First-principles data

compound	system	method	remark	¹⁴N isotropic hyperfine coupling constant [MHz]	¹⁴N dipolar HFCC A_dip (A∥ = A_iso + 2A_dip) [MHz]	¹⁴N nuclear quadrupole coupling constant [MHz]	site spin magnetisation (Voronoi-cell integration) [electrons]
wurtzite aluminum nitride	O-for-N substitution neighboring a Si-for-Al substitution (ON–SiAl), charge +1, spin 1/2, about Cs symmetry, nucleus: N with 1 Si at 1.78 Å and 3 Al at 1.91 to 1.95 Å, 1.78 Å from the atom with the most spin	DD-PBE0 on HSE06 geometries	this charge is never the stable one	28.9	3.69	0.96	0.079